First-principles data

Within r²SCAN on r²SCAN+rVV10 geometries, a Cl atom (bonded to B) of intact adsorbed BCl3 on hydroxylated wurtzite ZnO(0001), with 5.6 bridging OH per nm² (coverage 0.92 per nm²) (remark: the slab has an unscreened polarization field; at best metastable, as a reacted form is lower; a bond of the surface opens) is found to have a ground-state partial charge on Cl from Bader analysis of -0.74 e, a final-state Bader charge of Cl, including the core-hole charge of 0.04 e and a Bader electrons gained by the adsorbate upon core-hole creation (overestimates the charge transfer) of 0.18.
A surface Cl atom (bonded to Si of the adsorbate; 3.6 Å above the adsorbate-free surface's top heavy atom) beside reacted Si2H6 (split into ClH3Si (with Cl from the slab, with no bond to the surface) and SiH3 (on Ge)) on Si0.5Ge0.5(100)-(2×1):Cl with one Cl per dimer atom (coverage 0.82 per nm²) was studied in r²SCAN on r²SCAN+rVV10 geometries (remark: one random arrangement of the alloy; other products may be lower), where its ground-state partial charge on Cl from Bader analysis equals -0.77 e and its final-state Bader charge of Cl, including the core-hole charge equals 0.03 e.